| Compound | System | Method | Remark | Quadrupole coupling C_Q of ⁷¹Ga [MHz] |
|---|---|---|---|---|
| low-density non-crystalline InGaZnO₄ (mass density 5.24 g/cm³) | Ga atom (bonded to 4 O; 3.24 Å from the defect) at interstitial H (charge -1; as a hydroxyl; nearest metals In at 2.6 Å, Zn at 2.6 Å, Ga at 3.0 Å, Ga at 3.0 Å and Ga at 3.1 Å) | LAK on r2SCAN geometries | such values missed their lab check; a learned potential made the glass; metals trap two of the electrons, and in HSE06 such forms are almost never as stable as charge +1 | -21.3 |